Simulation summary

C6H5BrN2 [P-1], pressure: 4 GPa | HISS+SOC (remark: doubtful) | electron effective mass 1.60 m_e